Calculations on a surface Cu atom (bonded to H and 8 Cu, and to Si of the adsorbate; 0.1 Å above the adsorbate-free surface's top heavy atom; one of 3 alike) beside reacted SiH3(NiPr2) (split into C6H16NSi (on Cu) and H (on Cu)) on clean Cu(100) (coverage 0.99 per nm²) with RPBE ΔSCF on r²SCAN+rVV10 geometries (remark: its lab check passed, but had no case like this; other products may be lower) yield a Cu 2p3/2 BE (vs. E_F, one-point calibration to experiment) of 933.02 eV and a ΔE_B(Cu 2p3/2) relative to the substrate line of 0.21 eV.

With HSE06 ΔSCF on r²SCAN+rVV10 geometries, we obtain for a surface Cu atom (bonded to O, and to N of the adsorbate; 0.3 Å below the adsorbate-free surface's top heavy atom) beside intact adsorbed SiMe2(NMe2)2 on bare Cu2O(111) (coverage 0.81 per nm²) (remark: its lab check passed, but had no case like this; another termination may be more stable; the surface is metastable, as it has a lower form; its calibration, in a metal, may not carry over; less sure for a transition metal in a compound) a Cu 2p3/2 core-level binding energy (CLBE, from the surface's pre-adsorption vacuum level, aligned to one measured peak) of 937.80 eV.